Relaxed structures from a DFT study of interstitial H near the interface of SiO2 on the polar faces of 4H-SiC (model 3)

They can include metastable forms and reference structures, such as a clean host or a free molecule. Learned potentials proposed many of the starting structures, and made any amorphous part.

A periodic cell (C91H9O62Si119, net moment 1 μB), relaxed in r2SCAN:
281
Lattice="11.0972 0 0 -0.4268 11.089 0 -0.2774 0.1456 26.3739" pbc="T T T"
C 4.14 4.522 0.618
C 3.266 7.497 0.584
C 0.014 0.083 0.714
C 8.027 0.795 0.67
C 5.033 1.555 0.708
C 10.137 3.03 0.724
C 7.144 3.771 0.675
C 1.157 5.245 0.736
C 5.489 9.661 0.677
C 9.295 5.983 0.787
C 6.311 6.722 0.762
C 0.319 8.193 0.762
C 8.491 8.988 0.798
C 2.389 10.456 0.765
C 2.03 2.275 0.948
Si 9.768 1.288 1.266
Si 6.742 2.04 1.313
Si 3.748 2.794 1.286
Si 0.738 3.519 1.321
Si 8.86 4.254 1.315
Si 5.862 4.996 1.309
Si 2.866 5.755 1.266
Si 8.026 7.215 1.344
Si 5.006 7.953 1.3
Si 2.018 8.696 1.324
Si 4.167 10.914 1.262
Si -0.106 6.474 1.357
Si 10.216 9.473 1.375
Si 7.163 10.193 1.364
Si 1.621 0.587 1.546
C 9.73 1.295 3.192
C 6.736 2.039 3.201
C 3.756 2.793 3.207
C 0.745 3.529 3.233
C 8.86 4.256 3.212
C 5.87 4.998 3.198
C 2.888 5.75 3.175
C -0.096 6.483 3.24
C 8.018 7.234 3.227
C 5.008 7.957 3.194
C 2.038 8.697 3.222
C 7.162 10.178 3.234
C 4.163 10.909 3.181
C 10.171 9.447 3.257
C 1.613 0.566 3.365
Si 6.299 0.316 3.84
Si 8.447 2.527 3.835
Si 5.457 3.277 3.84
Si 2.462 4.021 3.831
Si 7.584 5.492 3.837
Si 4.588 6.231 3.829
Si 6.724 8.448 3.844
Si 3.739 9.19 3.844
Si 3.339 1.069 3.872
Si 0.318 1.814 3.889
Si 10.569 4.758 3.858
Si 1.613 6.971 3.852
Si 9.729 7.718 3.868
Si 0.766 9.916 3.914
Si 8.879 10.673 3.861
C 6.303 0.31 5.736
C 8.445 2.528 5.735
C 5.457 3.274 5.733
C 2.468 4.019 5.735
C 7.585 5.492 5.734
C 4.593 6.231 5.728
C 6.725 8.443 5.739
C 3.742 9.19 5.744
C 3.331 1.06 5.763
C 0.327 1.803 5.775
C 10.577 4.76 5.754
C 1.617 6.972 5.751
C 9.725 7.714 5.761
C 0.764 9.92 5.797
C 8.873 10.663 5.756
Si 1.615 0.569 6.396
Si 9.721 1.3 6.378
Si 6.733 2.036 6.353
Si 3.748 2.789 6.367
Si 0.763 3.53 6.381
Si 8.871 4.26 6.358
Si 5.875 5.002 6.354
Si 2.892 5.739 6.372
Si -0.089 6.484 6.383
Si 8.014 7.217 6.365
Si 5.017 7.952 6.367
Si 2.044 8.689 6.399
Si 10.149 9.433 6.403
Si 7.161 10.165 6.366
Si 4.174 10.91 6.377
C 6.73 2.03 8.236
C 8.879 4.261 8.24
C 5.871 5 8.24
C 1.612 0.567 8.294
C 9.724 1.293 8.257
C 3.741 2.785 8.251
C 0.768 3.526 8.273
C 2.889 5.739 8.265
C -0.082 6.49 8.276
C 8.021 7.217 8.251
C 5.016 7.948 8.258
C 2.042 8.69 8.293
C 10.153 9.434 8.298
C 7.164 10.154 8.256
C 4.169 10.905 8.262
Si 7.163 3.766 8.839
Si 10.997 0.071 8.93
Si 8.017 0.794 8.865
Si 5.011 1.549 8.874
Si 2.048 2.295 8.918
Si 10.154 3.016 8.876
Si 4.16 4.503 8.889
Si 1.187 5.252 8.912
Si 9.307 5.993 8.881
Si 6.315 6.727 8.87
Si 3.313 7.453 8.921
Si 0.337 8.21 8.943
Si 8.451 8.929 8.919
Si 5.452 9.671 8.885
Si 2.465 10.415 8.916
C 8.011 0.78 10.739
C 7.169 3.765 10.704
C -0.106 0.076 10.844
C 5.002 1.545 10.76
C 2.052 2.299 10.83
C 10.156 3.003 10.757
C 4.153 4.501 10.784
C 1.183 5.253 10.815
C 9.325 5.995 10.769
C 6.325 6.727 10.75
C 3.306 7.445 10.834
C 8.463 8.917 10.835
C 5.45 9.662 10.772
C 2.463 10.417 10.814
C 0.344 8.222 10.867
Si 6.729 2.032 11.29
Si 8.887 4.258 11.314
Si 5.882 4.997 11.312
Si 1.615 0.57 11.444
Si 9.675 1.303 11.431
Si 0.747 3.526 11.416
Si 8.031 7.171 11.439
Si 5.03 7.931 11.396
Si 7.162 10.149 11.392
Si 4.179 10.902 11.398
Si 3.768 2.79 11.472
Si 2.879 5.713 11.478
Si -0.079 6.49 11.467
Si 2.057 8.709 11.497
Si 10.157 9.449 11.518
C 6.725 2.01 13.101
C 8.915 4.267 13.137
C 5.866 4.999 13.129
C 1.616 0.601 13.329
C 0.718 3.53 13.298
C 5.037 7.894 13.272
C 7.149 10.122 13.269
C 4.2 10.895 13.285
C 9.622 1.312 13.359
C 2.874 5.689 13.441
C -0.053 6.5 13.389
C 8.037 7.124 13.368
C 2.09 8.734 13.438
C 3.801 2.793 13.457
C 10.164 9.473 13.483
Si 6.333 0.346 13.783
Si 0.249 1.806 13.848
Si 3.37 1.036 13.928
Si 8.293 2.667 13.866
Si 5.657 3.314 13.898
Si 10.522 4.772 13.89
Si 7.546 5.279 13.887
Si 4.642 6.15 13.869
Si 6.749 8.364 13.851
Si 2.397 3.927 14.049
Si 1.66 7.007 14.042
Si 9.725 7.696 14.022
Si 3.864 9.172 13.974
Si 8.788 10.672 14.004
Si 0.815 10.005 14.076
C 7.175 3.742 15.116
O 6.459 0.565 15.402
O 0.104 1.871 15.463
O 10.22 4.836 15.523
O 4.862 5.943 15.482
H 9.711 7.663 15.506
O 6.713 8.258 15.478
O 3.432 0.851 15.554
O 4.233 9.147 15.611
O 8.469 10.68 15.641
O 2.057 3.648 15.686
O 1.788 7.198 15.684
O 1.021 10.252 15.725
H 7.182 3.736 16.202
Si 1.023 2.654 16.53
Si 5.558 8.743 16.504
Si 7.121 11.102 16.462
Si 2.407 0.174 16.607
Si 10.52 4.885 17.108
Si 4.727 6.036 17.079
Si 1.88 6.747 17.235
O 6.307 9.951 17.29
O 1.716 1.455 17.352
O 7.937 1.192 17.48
O 0.006 3.43 17.521
O 0.6 5.871 17.513
O 3.192 5.861 17.501
O 5.226 7.524 17.517
O 5.529 4.84 17.795
O 2.724 10.53 17.828
O 9.326 5.494 18.026
O 1.848 7.843 18.427
Si 7.643 1.65 18.978
O 7.076 3.164 19.031
Si 5.748 4.076 19.201
Si 2.603 10.513 19.441
Si 9.634 6.244 19.457
O 10.529 7.619 19.454
O 4.497 3.137 19.622
O 6.573 0.662 19.706
Si 0.934 8.191 19.73
O 9.041 1.571 19.801
O 3.855 9.589 19.919
O 1.182 9.804 19.869
O 8.189 6.663 20.029
O 3.099 0.91 20.099
O 5.987 5.198 20.337
O 10.409 5.122 20.35
O 5.891 7.85 20.524
Si 3.884 2.164 20.778
Si 6.778 6.528 20.794
Si 4.794 8.918 21.051
O 1.383 7.587 21.181
Si 6.316 0.582 21.317
Si 9.114 1.632 21.409
O 5.08 1.546 21.686
O 2.964 3.038 21.767
Si 10.388 4.46 21.827
O 5.593 10.145 21.765
O 9.506 3.11 21.865
O 10.147 0.529 22.023
O 7.66 1.183 22.004
O 2.852 5.678 22.137
O 3.827 8.126 22.069
Si 2.497 7.246 22.309
O 0.74 4.179 22.428
O 7.098 6.341 22.375
Si 2.33 4.225 22.656
O 9.646 5.538 22.758
O 8.467 9.539 23.157
Si 8.257 5.949 23.422
Si 9.328 10.879 23.387
O 1.994 7.616 23.856
H 0.255 9.7 23.868
O 2.731 4.16 24.237
O -0.347 10.39 24.185
O 8.623 7.242 24.306
Si 7.916 8.66 24.415
O 9.021 0.704 24.464
O 7.804 4.854 24.485
O 6.32 8.534 24.541
O 5.302 4.14 24.618
O 0.607 1.83 24.717
O 7.163 2.398 24.66
O 4.059 6.407 24.748
O 3.882 9.15 24.705
O 5.958 11.069 24.657
Si 3.933 4.819 25.125
Si 3.155 7.728 25.06
Si 7.589 0.956 25.198
Si 6.777 3.85 25.201
Si 5.328 9.672 25.205
Si 0.678 0.481 25.455
O 8.443 9.402 25.744
O 1.7 10.764 25.723
H 4.741 1.711 25.983
H 9.93 3.171 25.999
H 0.83 5.375 26.01
H 6.047 6.855 26.042
H 0.018 8.326 26.039
H 9.05 6.14 26.072

A periodic cell (C91H9O62Si119, charge -1), relaxed in r2SCAN:
281
Lattice="11.0972 0 0 -0.4268 11.089 0 -0.2774 0.1456 26.3739" pbc="T T T"
C 4.129 4.506 0.613
C 3.27 7.485 0.586
C 0.043 0.108 0.704
C 8.038 0.787 0.651
C 5.026 1.542 0.71
C 10.139 3.034 0.736
C 7.139 3.759 0.678
C 1.153 5.236 0.75
C 5.484 9.659 0.69
C 1.985 2.238 0.83
C 9.291 5.982 0.78
C 6.309 6.713 0.772
C 0.325 8.193 0.755
C 8.496 8.985 0.782
C 2.395 10.446 0.799
Si 9.769 1.278 1.252
Si 6.748 2.02 1.292
Si 3.731 2.776 1.273
Si 8.85 4.255 1.31
Si 5.856 4.985 1.301
Si 2.867 5.749 1.262
Si -0.11 6.479 1.345
Si 8.025 7.219 1.334
Si 5.007 7.949 1.298
Si 2.02 8.683 1.327
Si 10.222 9.485 1.34
Si 7.169 10.192 1.347
Si 4.171 10.901 1.274
Si 0.727 3.523 1.369
Si 1.614 0.562 1.604
C 9.727 1.293 3.195
C 6.729 2.029 3.196
C 3.731 2.779 3.193
C 8.853 4.253 3.213
C 5.86 4.989 3.198
C 2.883 5.742 3.18
C -0.101 6.479 3.239
C 8.014 7.229 3.227
C 5.004 7.951 3.2
C 2.034 8.686 3.234
C 10.171 9.447 3.247
C 7.161 10.173 3.231
C 4.16 10.903 3.198
C 0.741 3.523 3.256
C 1.609 0.559 3.404
Si 6.298 0.308 3.837
Si 8.439 2.521 3.828
Si 5.444 3.265 3.825
Si 2.458 4.017 3.836
Si 7.576 5.489 3.831
Si 4.583 6.225 3.827
Si 6.72 8.445 3.838
Si 3.736 9.182 3.848
Si 3.338 1.06 3.883
Si 0.306 1.806 3.901
Si 10.559 4.758 3.86
Si 1.608 6.963 3.853
Si 9.723 7.719 3.857
Si 0.759 9.902 3.921
Si 8.876 10.667 3.853
C 6.298 0.304 5.739
C 8.435 2.524 5.736
C 5.445 3.266 5.728
C 2.461 4.013 5.742
C 7.576 5.487 5.734
C 4.585 6.226 5.731
C 6.718 8.439 5.74
C 3.325 1.056 5.775
C 0.318 1.799 5.788
C 10.568 4.756 5.759
C 1.609 6.965 5.756
C 9.718 7.711 5.76
C 3.735 9.184 5.752
C 0.756 9.912 5.807
C 8.867 10.658 5.757
Si 6.724 2.031 6.349
Si 5.865 4.995 6.349
Si 1.607 0.563 6.399
Si 9.71 1.295 6.379
Si 3.741 2.784 6.37
Si 0.754 3.526 6.384
Si 8.86 4.255 6.356
Si 2.885 5.734 6.373
Si -0.099 6.481 6.382
Si 8.006 7.213 6.361
Si 5.011 7.947 6.366
Si 2.036 8.682 6.402
Si 10.14 9.428 6.403
Si 7.154 10.159 6.364
Si 4.169 10.904 6.379
C 6.719 2.026 8.237
C 8.868 4.257 8.242
C 5.861 4.995 8.24
C 1.602 0.562 8.3
C 9.713 1.288 8.261
C 3.732 2.781 8.256
C 0.758 3.523 8.278
C 2.88 5.735 8.269
C -0.093 6.486 8.279
C 8.012 7.212 8.252
C 5.007 7.943 8.261
C 2.032 8.685 8.298
C 10.142 9.429 8.302
C 7.155 10.149 8.259
C 4.16 10.9 8.267
Si 7.153 3.761 8.839
Si 10.986 0.066 8.931
Si 8.006 0.79 8.866
Si 5.002 1.544 8.875
Si 2.037 2.291 8.92
Si 10.143 3.011 8.877
Si 4.15 4.498 8.89
Si 1.177 5.249 8.914
Si 9.297 5.988 8.882
Si 6.306 6.721 8.869
Si 3.303 7.449 8.923
Si 0.326 8.206 8.946
Si 8.441 8.925 8.92
Si 5.443 9.666 8.886
Si 2.455 10.411 8.918
C 7.998 0.776 10.741
C 7.156 3.761 10.705
C 10.979 0.072 10.847
C 4.99 1.542 10.762
C 2.04 2.296 10.832
C 10.143 3 10.759
C 4.141 4.497 10.787
C 1.17 5.25 10.818
C 9.313 5.991 10.771
C 6.313 6.723 10.751
C 3.294 7.442 10.837
C 8.45 8.913 10.839
C 5.439 9.658 10.775
C 2.451 10.414 10.816
C 0.331 8.218 10.872
Si 6.717 2.028 11.292
Si 8.874 4.254 11.316
Si 5.87 4.993 11.313
Si 1.602 0.567 11.445
Si 9.662 1.3 11.433
Si 0.734 3.524 11.418
Si 8.019 7.167 11.441
Si 5.019 7.927 11.397
Si 7.15 10.146 11.396
Si 4.167 10.898 11.399
Si 3.755 2.786 11.474
Si 2.866 5.71 11.48
Si -0.092 6.486 11.471
Si 2.045 8.705 11.499
Si 10.144 9.446 11.522
C 6.711 2.006 13.103
C 8.899 4.264 13.138
C 5.852 4.996 13.13
C 1.602 0.598 13.329
C 0.703 3.528 13.3
C 5.023 7.891 13.272
C 7.135 10.12 13.273
C 4.186 10.892 13.285
C 9.608 1.309 13.361
C 2.859 5.686 13.442
C -0.068 6.496 13.394
C 8.023 7.12 13.37
C 2.076 8.732 13.437
C 3.787 2.79 13.459
C 10.148 9.471 13.489
Si 6.319 0.343 13.788
Si 3.356 1.032 13.93
Si 0.235 1.804 13.85
Si 8.279 2.664 13.869
Si 5.643 3.311 13.9
Si 10.505 4.768 13.898
Si 7.531 5.275 13.89
Si 4.627 6.148 13.87
Si 6.735 8.361 13.854
Si 1.646 7.006 14.047
Si 9.71 7.693 14.026
Si 3.85 9.169 13.975
Si 8.771 10.672 14.014
Si 2.382 3.924 14.052
Si 0.801 10.003 14.078
C 7.16 3.74 15.118
O 6.439 0.565 15.404
O 0.089 1.869 15.463
O 10.191 4.825 15.526
O 4.845 5.944 15.479
H 9.694 7.659 15.509
O 6.699 8.253 15.479
O 3.416 0.844 15.553
O 4.222 9.144 15.608
O 8.446 10.692 15.648
O 2.043 3.643 15.685
O 1.772 7.207 15.682
O 1.003 10.252 15.723
H 7.165 3.731 16.204
Si 1.007 2.651 16.534
Si 5.544 8.741 16.509
Si 7.099 11.115 16.479
Si 2.392 0.168 16.611
Si 10.495 4.877 17.115
Si 4.705 6.032 17.08
Si 1.855 6.753 17.238
O 1.702 1.453 17.348
O 6.29 9.95 17.29
O 7.895 1.205 17.493
O -0.01 3.424 17.521
O 0.581 5.862 17.487
O 3.169 5.866 17.492
O 5.21 7.519 17.514
O 5.498 4.826 17.777
O 2.706 10.52 17.824
O 9.309 5.481 18.037
O 1.811 7.841 18.426
Si 7.611 1.658 19.008
O 7.041 3.175 19.029
Si 5.713 4.079 19.201
Si 2.572 10.507 19.444
Si 9.605 6.223 19.485
O 10.51 7.588 19.46
O 4.456 3.144 19.613
O 6.521 0.676 19.712
Si 0.903 8.189 19.743
O 9.003 1.578 19.811
O 1.148 9.801 19.849
O 3.822 9.58 19.911
O 8.153 6.652 20.024
O 3.068 0.912 20.076
O 5.93 5.227 20.31
O 10.362 5.09 20.373
O 5.87 7.875 20.512
Si 3.844 2.164 20.77
Si 6.738 6.542 20.791
Si 4.771 8.936 21.055
O 1.378 7.579 21.173
Si 6.287 0.607 21.335
Si 9.113 1.536 21.436
O 5.029 1.56 21.689
O 2.904 3.042 21.74
O 5.536 10.172 21.768
O 10.085 0.375 21.916
O 9.571 3.014 21.892
Si 10.348 4.412 21.851
O 7.601 1.255 21.999
O 2.867 5.683 22.077
O 3.815 8.134 22.07
Si 2.49 7.245 22.305
O 7.038 6.33 22.365
O 0.719 4.228 22.468
Si 2.318 4.258 22.625
O 9.559 5.463 22.77
O 8.241 9.716 23.154
Si 8.205 5.99 23.425
Si 9.638 10.77 23.424
H 10.457 9.525 23.59
O 2.028 7.531 23.866
O 0.352 0.57 24.004
O 2.733 4.196 24.203
O 8.612 7.307 24.234
O 9.084 0.652 24.446
Si 7.903 8.745 24.353
O 7.716 4.946 24.533
O 5.279 4.045 24.634
O 6.316 8.521 24.62
O 7.258 2.41 24.665
O 3.883 9.141 24.713
O 5.94 11.095 24.683
O 4.117 6.393 24.772
Si 7.673 0.922 25.132
Si 3.942 4.805 25.113
Si 3.178 7.71 25.05
Si 6.779 3.83 25.197
Si 5.33 9.682 25.206
Si 0.842 0.612 25.49
O 8.464 9.393 25.745
O 1.424 2.145 25.784
O 1.728 10.693 25.754
H 4.742 1.678 25.984
H 9.914 3.206 26.011
H 0.825 5.349 26.025
H 0.04 8.347 26.029
H 9.037 6.155 26.064
H 6.051 6.862 26.052

A periodic cell (C91H9O62Si119, charge -1), relaxed in r2SCAN:
281
Lattice="11.0972 0 0 -0.4268 11.089 0 -0.2774 0.1456 26.3739" pbc="T T T"
C 4.127 4.486 0.61
C 3.29 7.481 0.579
C 8.051 0.786 0.662
C 5.045 1.521 0.702
C 1.968 2.159 0.73
C 10.139 3.005 0.725
C 7.14 3.76 0.677
C 1.161 5.216 0.743
C 5.532 9.642 0.658
C 0.036 0.046 0.779
C 9.306 5.963 0.792
C 6.323 6.704 0.753
C 0.341 8.166 0.817
C 8.514 8.973 0.849
C 2.447 10.411 0.819
Si 3.71 2.73 1.23
Si 9.799 1.248 1.27
Si 6.751 2.018 1.3
Si 0.746 3.476 1.314
Si 8.861 4.234 1.31
Si 5.853 4.975 1.297
Si 2.873 5.736 1.255
Si 8.038 7.199 1.342
Si 5.026 7.943 1.284
Si 4.204 10.88 1.278
Si -0.094 6.453 1.367
Si 2.041 8.667 1.357
Si 10.238 9.453 1.417
Si 7.187 10.185 1.367
Si 1.625 0.536 1.568
C 9.734 1.274 3.208
C 6.737 2.018 3.198
C 3.732 2.756 3.167
C 0.756 3.491 3.223
C 8.863 4.231 3.212
C 5.866 4.977 3.192
C 2.892 5.726 3.174
C 8.023 7.209 3.233
C 5.02 7.939 3.191
C 7.173 10.163 3.245
C 4.186 10.883 3.201
C -0.091 6.451 3.256
C 2.052 8.662 3.258
C 10.182 9.416 3.302
C 1.629 0.531 3.389
Si 6.31 0.296 3.846
Si 8.449 2.504 3.832
Si 5.443 3.249 3.81
Si 2.465 3.993 3.816
Si 7.584 5.469 3.83
Si 4.59 6.213 3.82
Si 6.731 8.43 3.841
Si 3.347 1.039 3.87
Si 0.327 1.779 3.887
Si 10.576 4.726 3.852
Si 1.618 6.942 3.861
Si 9.734 7.691 3.878
Si 3.752 9.166 3.851
Si 0.778 9.886 3.933
Si 8.889 10.649 3.871
C 6.308 0.292 5.745
C 8.442 2.509 5.738
C 5.449 3.252 5.719
C 2.468 3.997 5.73
C 7.583 5.471 5.734
C 4.593 6.213 5.726
C 6.727 8.424 5.743
C 3.336 1.04 5.769
C 0.329 1.781 5.78
C 10.578 4.733 5.754
C 1.617 6.947 5.763
C 9.724 7.688 5.775
C 3.747 9.169 5.756
C 0.769 9.896 5.817
C 8.874 10.644 5.77
Si 6.73 2.02 6.347
Si 5.871 4.98 6.343
Si 1.618 0.548 6.396
Si 9.721 1.281 6.377
Si 3.747 2.769 6.361
Si 0.764 3.507 6.377
Si 8.869 4.239 6.354
Si 2.892 5.717 6.368
Si -0.09 6.458 6.384
Si 8.013 7.196 6.365
Si 5.02 7.933 6.366
Si 2.047 8.666 6.404
Si 10.15 9.411 6.407
Si 7.162 10.146 6.368
Si 4.177 10.891 6.377
C 6.724 2.017 8.236
C 8.874 4.246 8.242
C 5.865 4.983 8.237
C 1.608 0.551 8.298
C 9.72 1.278 8.261
C 3.737 2.77 8.251
C 0.765 3.51 8.275
C 2.886 5.721 8.267
C -0.087 6.471 8.282
C 8.016 7.199 8.255
C 5.013 7.93 8.261
C 2.038 8.671 8.3
C 10.148 9.416 8.305
C 7.16 10.137 8.261
C 4.165 10.888 8.266
Si 7.158 3.751 8.836
Si 10.992 0.055 8.928
Si 8.011 0.78 8.862
Si 5.006 1.534 8.87
Si 2.043 2.28 8.916
Si 10.149 3.001 8.874
Si 4.155 4.486 8.886
Si 1.183 5.236 8.911
Si 9.301 5.977 8.882
Si 6.31 6.709 8.869
Si 3.309 7.436 8.92
Si 0.332 8.193 8.944
Si 8.445 8.913 8.919
Si 5.447 9.655 8.883
Si 2.459 10.4 8.914
C 8.001 0.769 10.738
C 7.159 3.755 10.703
C 10.98 0.064 10.845
C 4.992 1.535 10.758
C 2.042 2.288 10.83
C 10.146 2.993 10.758
C 4.144 4.489 10.785
C 1.174 5.242 10.816
C 9.315 5.983 10.772
C 6.315 6.714 10.752
C 3.297 7.433 10.835
C 8.453 8.904 10.839
C 5.44 9.649 10.772
C 2.451 10.406 10.812
C 0.333 8.209 10.87
Si 6.719 2.022 11.285
Si 8.877 4.246 11.314
Si 5.872 4.985 11.312
Si 1.603 0.56 11.441
Si 9.664 1.293 11.428
Si 0.737 3.516 11.415
Si 8.02 7.159 11.441
Si 5.021 7.919 11.394
Si 7.152 10.138 11.39
Si 4.167 10.891 11.389
Si 3.758 2.779 11.468
Si 2.869 5.703 11.477
Si -0.089 6.479 11.467
Si 2.046 8.698 11.492
Si 10.145 9.438 11.518
C 6.711 2.003 13.097
C 8.899 4.259 13.138
C 5.85 4.992 13.131
C 1.6 0.594 13.327
C 0.704 3.524 13.298
C 5.022 7.888 13.27
C 7.134 10.115 13.267
C 4.181 10.888 13.272
C 9.608 1.305 13.357
C 2.86 5.684 13.442
C -0.069 6.492 13.391
C 8.021 7.116 13.373
C 2.074 8.729 13.43
C 3.787 2.786 13.454
C 10.146 9.466 13.488
Si 6.312 0.337 13.768
Si 0.234 1.802 13.847
Si 3.354 1.029 13.921
Si 8.278 2.659 13.865
Si 5.642 3.305 13.896
Si 10.506 4.764 13.893
Si 7.531 5.27 13.889
Si 4.627 6.147 13.869
Si 6.733 8.359 13.853
Si 2.384 3.921 14.047
Si 1.644 7.005 14.04
Si 9.709 7.689 14.024
Si 3.847 9.169 13.964
Si 8.768 10.67 14.007
Si 0.799 9.999 14.071
C 7.157 3.733 15.117
O 6.412 0.551 15.385
O 3.415 0.846 15.545
O 0.083 1.877 15.461
O 10.193 4.825 15.524
O 4.844 5.953 15.483
H 9.696 7.655 15.508
O 6.691 8.263 15.48
O 4.211 9.157 15.598
O 8.435 10.702 15.643
O 2.046 3.645 15.682
O 1.761 7.218 15.677
O 1 10.251 15.719
H 7.162 3.727 16.202
Si 1.008 2.657 16.528
Si 5.531 8.76 16.5
Si 7.079 11.122 16.454
Si 2.389 0.172 16.599
Si 10.495 4.887 17.111
Si 4.684 6.064 17.078
Si 1.842 6.772 17.232
O 1.698 1.454 17.34
O 6.282 9.964 17.287
O 7.842 1.243 17.446
O 0.001 3.439 17.522
O 0.563 5.891 17.491
O 3.149 5.878 17.485
O 5.178 7.552 17.513
O 5.48 4.886 17.814
O 2.706 10.527 17.814
O 9.305 5.488 18.034
O 1.813 7.86 18.424
Si 7.538 1.696 18.948
O 6.981 3.208 19.013
Si 5.677 4.132 19.23
O 10.5 7.637 19.438
Si 2.556 10.54 19.43
Si 9.611 6.261 19.461
O 4.415 3.207 19.645
O 6.467 0.704 19.67
O 8.941 1.648 19.739
Si 0.9 8.217 19.734
O 1.136 9.831 19.839
O 3.813 9.637 19.926
O 3.023 0.957 20.039
O 8.158 6.673 20.012
O 10.402 5.162 20.365
O 5.945 5.251 20.363
O 5.883 7.911 20.473
Si 3.789 2.195 20.765
Si 6.752 6.587 20.795
Si 4.773 8.952 21.035
O 1.367 7.619 21.173
Si 6.233 0.63 21.291
Si 9.01 1.683 21.351
O 4.965 1.548 21.67
O 5.567 10.183 21.746
O 2.853 3.049 21.752
O 9.429 3.154 21.826
Si 10.324 4.486 21.836
O 10.024 0.57 21.861
O 7.539 1.308 21.949
O 3.829 8.108 22.023
O 2.793 5.685 22.095
Si 2.482 7.264 22.302
O 7.074 6.46 22.376
O 0.662 4.194 22.483
Si 2.264 4.254 22.65
O 9.561 5.542 22.761
O 9.01 9.637 23.303
Si 8.212 6.046 23.444
Si 9.653 11.147 23.4
O 0.438 0.591 23.855
O 2.051 7.593 23.86
O 2.69 4.184 24.222
O 8.7 7.3 24.312
O 9.03 0.776 24.411
O 6.562 8.729 24.436
Si 8.188 8.805 24.419
O 7.674 4.993 24.512
O 5.254 4.045 24.624
O 7.25 2.468 24.658
O 4.05 9.058 24.653
O 5.932 11.171 24.674
O 4.099 6.372 24.755
Si 3.209 7.719 25.049
Si 3.915 4.792 25.118
H -0.244 9.894 25.101
Si 7.63 0.997 25.172
Si 6.753 3.874 25.202
Si 5.443 9.694 25.163
Si 0.793 0.169 25.434
O 1.392 1.856 25.752
O 8.549 9.452 25.84
O 1.888 10.547 25.76
H 4.762 1.64 25.977
H 9.903 3.153 26
H 0.828 5.363 26.018
H 6.075 6.851 26.031
H 9.066 6.132 26.077
H 0.051 8.36 26.093
